C₂₈H₁₄Cl₂N₄ (space group P-1, #2) by r²SCAN+rVV10 => n(Cl 3p) per atom summed over filled states 5.0, DOS-weighted average of E − E_VBM over occupied Cl 3p states -4.20 eV
yellow-phase rubidium tin iodide (space group Pnma, #62) by r²SCAN+rVV10 => valence-band separation Ev1 − Ev2 0.00 eV
NbPd₉Sn₂ (space group P4/mmm, #123) by r2SCAN meta-GGA => density of states at the Fermi level 0.32 per eV per atom
RbAgI3 (space group Cmc21) by r²SCAN+rVV10 => average Rb Bader charge 0.85 e, average Ag Bader charge 0.33 e, average I Bader charge -0.39 e